formula  space group  system  theory  result
Mg2NiAg  Fm-3m  neutral missing Mg atom (VMg), supercell of 32 atoms  MS-PBEl  density of states within about 0.4 eV of the Fermi energy 0.454 states/eV per atom
lithium niobite (LiNbO2)  -  Co replacing Li (CoLi), substitution level 1/8  DFT (r2SCAN)  total magnetization of the cell 2 μB; largest local spin magnetic moment μ_spin 1.892 μB
Zn3Ga2Ge3N8  Cmm2  Cd substituting for Ga (site 1 of 2), 1 in 4  DFT (PBEsol)  substitution energy E_sub 2.89 eV
Ir5Rh  Amm2  -  hybrid DFT (HSE06)  density of states within about 0.4 eV of the Fermi energy 0.973 states/eV per atom
Ga3AlN4  R3m  neutral Ga vacancy (site 3 of 3), 32-atom cell, from the pure elements  hybrid DFT (HSE06)  E_f 7.52 eV
YZrGe (100) surface  P4/nmm  12.4 Å thick  HSE12s  density of states within about 0.2 eV of the Fermi energy 0.754 states/eV per atom
ordered Ga0.25Al0.75Sb  Cc  Mg replacing Al (MgAl) (site 1 of 3), substitution level 1/12  PET-OMat-S (machine-learned potential)  substitution energy E_sub 0.15 eV
SrTl2O2  R-3m  -  r2SCAN+D4  conduction-band effective mass 0.27 m_0